Calculated properties

r²SCAN+rVV10 gives the reaction [C5H7O2]* + TiCl4 → Cl* + [C5H7O2]TiCl3 at a full inhibitor layer of acetylacetone (enol) (bound by Hacac + NH2* → C5H7O2* + NH3; 3.4 per nm²) on NH2/NH-terminated amorphous Si3N4 (4.3 NH2/nm², 4.3 NH/nm²) (1.16 nm² surface unit cell) (remark: one patch of a glass that a learned potential made; the slab has a lower form) a r‡(Ti–O) for the reacting atoms of 3.78 angstrom, a r‡(Cl–Si) for the reacting atoms of 2.86 angstrom, a r‡(Ti–Cl) for the reacting atoms of 2.53 angstrom and a r‡(O–Si) for the reacting atoms of 3.50 angstrom.